formula; system; functional; remark; Φ_n (P pointing away from the interface) [eV]; electron SBH at the interface on the head side of the polarization vector [eV]; E_F − E_V at the interface that the polarisation points away from [eV]; hole barrier height for polarization directed toward the interface [eV]
wurtzite-phase AlN(0001) film with top and bottom TaC(110) electrodes shorted together; thickness 8 cation planes, B1-TaC strained in plane to the ferroelectric, atomically sharp interfaces, monodomain; r2SCAN+rVV10; "the same calculation in HSE06 missed its lab check; an electrode reconstructed"; 2.68; 2.58; 2.24; 2.34
wurtzite-phase AlN (0001) layer between two grounded Ru (0001) contacts; 8 cation planes thick, hcp Ru strained to fit the film, abrupt single-domain model, with 1/3 H added for each outermost cation at its top interface, polarized toward the top interface; HSE06 band edges on the r2SCAN+rVV10 line-up; this method missed its lab check; 3.09; 3.20; 2.58; 2.47
W/o-Hf0.5Zr0.5O2/W stack in short circuit ((001)-oriented Pca2_1 film, (110)-oriented metal); 8 cation planes thick, ordered alloy, bcc W strained to fit the film, abrupt single-domain model, polarization relative to cubic fluorite, Ti replacing the metal in the top electrode's first plane, P pointing toward the top interface; RPBE on r2SCAN+rVV10 geometries; "the same calculation in HSE06 missed its lab check; a band edge is near the Fermi level in r2SCAN+rVV10, so carriers may spill into the film; electrons in the film probably pin an interface's barrier"; 1.19; 0.24; 2.94; 3.89
shorted PbTiO3-based FeCAP (P4mm phase, (001) orientation) with Au(001) electrodes; 16 cation planes thick, ending in TiO2 below and PbO above, fcc Au strained to fit the film, abrupt single-domain model, polarized toward the top interface; TASK on r2SCAN+rVV10 geometries; "the same calculation in HSE06 missed its lab check; the electrode is strained by up to 5.7%"; 1.46; 0.42; 1.05; 2.08
wurtzite Zn0.67Mg0.33O(0001) film sandwiched between Al-terminated CoAl(001) electrodes under short-circuit conditions; 8 cation monolayers, ordered supercell with zigzag chains of the less abundant cation, CsCl-type CoAl strained to match the film in-plane, single-domain; PBEsol with a finer k-mesh on r2SCAN+rVV10 geometries; "the same calculation in HSE06 missed its lab check; an interface reacted; sensitive to the k-mesh; carriers spilled into the film in r2SCAN+rVV10, so barriers and fields reflect a pinned band edge, not the interface"; -0.60; -0.75; 2.22; 2.38
a shorted capacitor of polar (Pca21) ZrO2 (001) between Mo(110) electrodes; 8 cation planes thick, bcc Mo strained to fit the film, abrupt single-domain model, polarization counted from cubic fluorite, with 1/2 O removed for each outermost cation at its top interface, polarized away from the top interface; PBEsol with a finer k-mesh on r2SCAN+rVV10 geometries; the same calculation in HSE06 missed its lab check; 1.12; 1.19; 2.73; 2.66
shorted BaTiO3-based FeCAP (P4mm phase, (001) orientation) with Rh(001) electrodes; 17-cation-plane film with TiO2 termination, fcc Rh electrodes coherently strained to the film, sharp interfaces, single domain; PBEsol in Quantum ESPRESSO on r2SCAN+rVV10 geometries; "the same calculation in HSE06 missed its lab check; carriers spilled into the film in r2SCAN+rVV10, so barriers and fields reflect a pinned band edge, not the interface"; 0.24; -0.30; 1.57; 2.12